Computed values

Zr$_5$Rh in P4/mmm by r²SCAN → mean Bader basin volume (Zr) 20.8 Å³, mean Bader basin volume (Rh) 23.1 Å³
La2SnTe in R-3m by r²SCAN+rVV10 → plasma frequency 1.46 eV, rms Fermi velocity 4.27 ×10⁵ m/s, resistivity times mean free path 102 ×10⁻¹⁶ Ω m², lowest plasma frequency 1.30 eV, highest plasma frequency 1.54 eV, resistivity times mean free path along best axis 92.6 ×10⁻¹⁶ Ω m²
CaBi$_6$V$_4$O$_{20}$ in P$\bar{1}$ by r²SCAN → elastic constant (C44) 47.4 GPa, elastic constant (C55) 37.1 GPa, elastic constant (C66) 23.5 GPa, elastic constant (C14) -0.7 GPa, elastic constant (C15) -23.2 GPa, elastic constant (C16) -1.5 GPa
Cu$_2$Mn$_3$Sn(PO$_4$)$_6$ in P1 by r²SCAN+U → sizes of spin moments (with spin-orbit coupling, Cu) 0.70 μB, net spin moment (with spin-orbit coupling) 3.00 μB per formula unit
ZrMnNi in Imma by r²SCAN → resistivity times mean free path along worst axis 16.1 ×10⁻¹⁶ Ω m², spin polarisation of current 36 %
PtTiF$_6$ in C2/m by r²SCAN + SOC → valence spin splitting 0.00 meV, valence spin splitting coefficient α 0.00 eV Å, conduction spin splitting 0.00 meV, conduction spin splitting coefficient α 0.00 eV Å
Sc$_3$IrGaAl$_2$Ge$_2$ in Amm2 by r²SCAN → field gradient Vzz (Ga) -8.04 ×10²¹ V/m², field gradient's asymmetry (Ga) 0.52, quadrupole coupling size (Ga) 33.2 MHz, highest NQR line (Ga) 17.4 MHz, field gradient Vzz (Al) -3.04 ×10²¹ V/m², field gradient's asymmetry (Al) 0.55
CsNH$_2$SO$_3$ in P2$_1$/c by r²SCAN → bulk over shear modulus 1.88, longitudinal sound speed 3.00 km/s, transverse sound speed 1.68 km/s, mean sound speed 1.87 km/s, Debye temperature 226 K, minimum lattice thermal conductivity 0.59 W/(m K)
ordered Cs$_{0.6}$Na$_{0.4}$I$_{0.6}$Cl$_{0.4}$ in I4/mmm by r²SCAN+rVV10 → electron density of states mass 0.37 m_e, effective density of conduction states at 300 K 5.6e+18 per cm³, distance to the next conduction band 0.35 eV, hole mass 2.0 m_e, hole density of states mass 4.7 m_e, effective density of valence states at 300 K 2.6e+20 per cm³
CaIrGa$_5$ in P4/mmm by r²SCAN → resistivity times mean free path along worst axis 20.0 ×10⁻¹⁶ Ω m²
AuY4N3 in P63/mmc, hexagonal by r²SCAN → net spin moment (with spin-orbit coupling) 1.07 μB per formula unit
Pd$_5$Au$_6$Zn in Immm by r²SCAN → mean Bader charge (Pd) 0.03 e, mean Bader charge (Au) -0.14 e, mean Bader charge (Zn) 0.71 e
Ni8RhSe8 in Fm-3m by r²SCAN → states at the Fermi level 0.82 per eV per atom
C$_8$H$_{24}$Cu$_5$N$_{34}$ in P$\bar{1}$ by HSE → sizes of the largest moments within atomic spheres (Cu) 0.67 μB
Na$_2$CaSbH in P4/mmm by r²SCAN → hole mass (in the ab plane) 0.36 m_e, hole mass (along c) 0.58 m_e
BiRuO$_4$ in Cmcm by r²SCAN → distance to the next valence band of its spin 0.00 eV
Rb$_2$PbHgF$_6$ in Fm$\bar{3}$m by r²SCAN → electron density of states mass 1.5 m_e, effective density of conduction states at 300 K 4.4e+19 per cm³, distance to the next conduction band 3.12 eV, hole mass 0.75 m_e, hole density of states mass 2.2 m_e, effective density of valence states at 300 K 8.3e+19 per cm³
CsC$_2$O$_2$ in C2/m by r²SCAN → bulk over shear modulus 2.81, longitudinal sound speed 2.88 km/s, transverse sound speed 1.41 km/s, mean sound speed 1.59 km/s, Debye temperature 178 K, minimum lattice thermal conductivity 0.45 W/(m K)
MnAu6Ge in I4/mmm by r²SCAN → quadrupole coupling size (Ge) 12.9 MHz, highest NQR line (Ge) 2.15 MHz
VPdPt in Imm2 by r²SCAN → electrons per atom (filled shells, V 3d) 3.8, band centre from the Fermi level (filled shells, V 3d) -1.91 eV, electrons per atom (filled shells, Pd 4d) 9.2, band centre from the Fermi level (filled shells, Pd 4d) -3.40 eV, electrons per atom (filled shells, Pt 5d) 8.9, band centre from the Fermi level (filled shells, Pt 5d) -3.74 eV
CaRu$_2$SiAs in I4mm by r²SCAN (remark: metallic, and in good metals electrons carry most of the heat) → bulk over shear modulus 1.69, longitudinal sound speed 5.69 km/s, transverse sound speed 3.27 km/s, mean sound speed 3.63 km/s, Debye temperature 418 K, minimum lattice thermal conductivity 1.0 W/(m K)
FrLiCdSe$_2$ in I$\bar{4}$m2 by r²SCAN+rVV10 → distance to the next valence band 0.00 eV
AgUF6 in R-3 by r²SCAN+U → net moment 0.12 μB per atom
ZnPuCl$_6$ in P$\bar{3}$1m by r²SCAN+rVV10 → electron density of states mass 18 m_e, effective density of conduction states at 300 K 2e+21 per cm³, distance to the next conduction band of its spin 0.39 eV, distance to the conduction bottom of the other spin 0.98 eV, hole mass 3.1 m_e, hole density of states mass 3.3 m_e
Y$_2$MnRuSi$_2$ in P$\bar{4}$m2 by r²SCAN → reflectance (450 nm) 42 %, reflectance (550 nm) 46 %, reflectance (633 nm) 52 %, reflectance (650 nm) 54 %
Hf$_3$Co$_8$Ga in R3m by r²SCAN → shear modulus 57.0 GPa, Young's modulus 154 GPa, Poisson ratio 0.36, density 11.3 g/cm³, hydrostatic bulk modulus 178 GPa, universal anisotropy index 0.93
W$_7$Mo$_5$ in Cmmm by r²SCAN → mean Bader basin volume (W) 16.3 Å³, mean Bader basin volume (Mo) 15.1 Å³
PbHgMnCl$_6$ in P$\bar{3}$1c by HSE → calculated band gap 3.48 eV
C12H12CoN4O4 in C2/c by r²SCAN+rVV10 → volume 9.6 Å³ per atom
V$_{12}$ZnGa$_3$ in Pmmm by r²SCAN → states at the Fermi level per eV per atom of its element (V 3d) 1.19, states at the Fermi level per eV per atom of its element (Zn 3d) 0.041, states at the Fermi level per eV per atom of its element (Ga 4s) 0.020, states at the Fermi level per eV per atom of its element (Ga 4p) 0.22
Tl$_6$TeO$_{12}$ in R$\bar{3}$ by HSE → calculated least direct gap 0.81 eV, calculated band gap with spin-orbit coupling 0.81 eV, calculated least direct gap with spin-orbit coupling 0.81 eV
TaNiIrAl in F-43m by r²SCAN → net moment 0.23 μB per atom